PET-MAD-S 1.6 (machine-learned potential) gives In6SbAs2P3 in P31m (+2% biaxial (0001) strain at constant perpendicular cell length) (remark: without LO-TO splitting) an ω_max(Γ) of 289 cm^-1.